Computed values

harmonic transition-state theory on rev-vdW-DF2 gives Mo(C6H6)_ads → Mo_ads + C6H6_ads on molybdenum (111) (remark: this method missed its lab check on barriers; the saddle has no imaginary mode on a rigid slab; an earlier saddle may be higher) a log10 of the forward rate constant in s⁻¹ (200 °C) of 3.8, a log10 of the forward rate constant in s⁻¹ (300 °C) of 5.3, a log10 of the forward rate constant in s⁻¹ (400 °C) of 6.4 and a log10 of the backward rate constant in s⁻¹ (300 °C, per site at unit coverages) of 8.6.
harmonic transition-state theory on optB88-vdW//rev-vdW-DF2 predicts that *Ru(C2H5) → *Ru(C2H4) + *H over Ru(10-11) (remark: the same calculation in rev-vdW-DF2 missed its lab check on barriers; the barrier may be too low, as DFT didn't follow the whole path) has a log10 of the forward rate constant in s⁻¹ (200 °C) of 9.3, a log10 of the forward rate constant in s⁻¹ (300 °C) of 9.9, a log10 of the forward rate constant in s⁻¹ (400 °C) of 10.2 and a log10 of the backward rate constant in s⁻¹ (300 °C, per site at unit coverages) of 7.5.